Computed values

Formula, Space group, Case, Theory, Result
Co2PdNiGe4, No. 6, +0.75% (001) biaxial strain, r²SCAN, N(E) within ~0.2 eV of EF 0.376 states/eV per atom
A15 V3Ge, Pm-3n, on the lattice of V3Si, LDA, N(E) within ~0.2 eV of EF 1.536 states/eV per atom; maximum local spin moment 0.001 Bohr magnetons